Li2MnSiSe4 in Pmn21 by DFT-r2SCAN => mh* along c 1.3 m_e, hole effective mass along the b axis 3.2 m_e, hole effective mass along the a axis 3.7 m_e
BaEu(OH)2Cl2 in No. 156 by DFT-r2SCAN => effective hole mass parallel to the ab plane 34 m_e
monoclinic Sr2ZnWO6 by DFT-r2SCAN => hole effective mass along the b axis 0.94 m_e, hole effective mass along the a axis 1.2 m_e, effective mass of holes along c* 1.4 m_e
paramelaconite (Cu4O3) by DFT-r2SCAN => effective hole mass parallel to the ab plane 2.0 m_e, mh* along c 1.6 m_e
C16H17NO5S in No. 2 by r²SCAN+rVV10 => effective mass of holes in a direction inclined at 7° to [1−10] 4.4 m_e, effective mass of holes in a direction inclined at 10° to [110] 20 m_e
C7H9NO2 in P-1 by r²SCAN+rVV10 => hole effective mass mh* at 20° from [010] 3.2 m_e, effective mass of holes in a direction inclined at 22° to [10−1] 8.3 m_e, effective mass of holes in a direction inclined at 5° to [101] 9.4 m_e
Cs2RbSr2Cl7 in No. 139 by r²SCAN+rVV10 => effective hole mass parallel to the ab plane 6.0 m_e, mh* along c 8.6 m_e
Pb3O5 in No. 64 by DFT-r2SCAN => hole effective mass along the a axis 5.4 m_e, mh* along c 9.6 m_e, hole effective mass along the b axis 15 m_e
Rb6H4S in No. 63 by r²SCAN+rVV10 => hole effective mass along the a axis 1.2 m_e
NaVMoO6 in No. 8 by DFT-r2SCAN => hole band mass in a direction inclined at 2° to [100] 4.7 m_e, hole effective mass along the b axis 7.7 m_e, mh* (2° from c*) 8.9 m_e
CsAgF2 in No. 63 by DFT-r2SCAN => mh* along c 1.0 m_e, hole effective mass along the a axis 6.8 m_e
TlNiGaO4 in Imma by r²SCAN+U => hole effective mass along the a axis 0.90 m_e, hole effective mass along the b axis 15 m_e, mh* along c 28 m_e
KDy(SO4)2·H2O in No. 14 by DFT-r2SCAN => hole effective mass along the b axis 24 m_e, effective mass of holes in a direction inclined at 4° to [101] 24 m_e, effective mass of holes in a direction inclined at 6° to [10−1] 44 m_e
Rb3NaMnCl6 in R-3m by r²SCAN+U+rVV10 => effective hole mass parallel to the ab plane 2.2 m_e, mh* along c 3.2 m_e
RbMgBr3 in No. 194 by r²SCAN+rVV10 => effective hole mass parallel to the ab plane 1.2 m_e, mh* along c 2.1 m_e
C22H23ClN2O3 in No. 1 by r²SCAN+rVV10 => hole band mass in a direction inclined at 12° to [100] 19 m_e, effective mass of holes in a direction inclined at 18° to [101] 50 m_e
NpBr4 in No. 13 by r²SCAN+rVV10 => hole effective mass along the b axis 3.7 m_e, mh* (2° from c*) 3.7 m_e, hole band mass in a direction inclined at 2° to [100] 9.1 m_e
AgAlBr4 in No. 112 by r²SCAN+rVV10 => effective hole mass parallel to the ab plane 2.6 m_e, mh* along c 1.4 m_e
C3H7CoNO7 in P212121 by r²SCAN+U+rVV10 => hole effective mass along the a axis 14 m_e, hole effective mass along the b axis 21 m_e
Ca2Co2B2P4O16(OH)2·4H2O in P-1 by r²SCAN+U => hole effective mass along the a axis 26 m_e
C8H20N2NiO6 in No. 14 by r²SCAN+rVV10 => effective mass of holes at 2° to the bc-plane normal 4.3 m_e, hole effective mass at 2° from the c axis 18 m_e, hole effective mass along the b axis 20 m_e
12R-PbI2 in R-3m by r²SCAN+rVV10 => effective hole mass parallel to the ab plane 1.4 m_e, mh* along c 0.82 m_e
β-quartz-type FePO4 by r²SCAN+U => effective hole mass parallel to the ab plane 2.6 m_e, mh* along c 3.3 m_e
PtC10N2H8Br2Cl2 in No. 2 by r²SCAN+rVV10 => hole effective mass along the a axis 1.6 m_e, hole effective mass along b* 30 m_e, effective mass of holes along c* 48 m_e
Cs2MoO2F4 in No. 36 by DFT-r2SCAN => hole effective mass along the a axis 11 m_e, mh* along c 20 m_e
PI3 in No. 173 by r²SCAN+rVV10 => effective hole mass parallel to the ab plane 6.1 m_e, mh* along c 1.6 m_e
K2CdHBr5 in No. 36 by r²SCAN+rVV10 => hole effective mass along the a axis 1.1 m_e, mh* along c 11 m_e
AgPSe3F6 in C2/m by r²SCAN+rVV10 => effective mass of holes along c* 1.8 m_e, hole effective mass along the b axis 5.2 m_e, hole effective mass along the a axis 5.2 m_e
Cr2Ti4O11 in No. 2 by r²SCAN+U => hole effective mass along the b axis 11 m_e
NaScBr3 in No. 2 by r²SCAN+rVV10 => hole effective mass at 6° from the normal to the ac plane 4.7 m_e, hole effective mass at 7° from the c axis 15 m_e
MgTlSb in No. 62 by r²SCAN+rVV10 => hole effective mass along the b axis 0.40 m_e, hole effective mass along the a axis 0.60 m_e, mh* along c 1.3 m_e
K2Li2SrF7 in No. 12 by DFT-r2SCAN => hole effective mass at 21° from the c axis 5.9 m_e, hole effective mass along the b axis 6.7 m_e, effective mass of holes in a direction inclined at 18° to [101] 15 m_e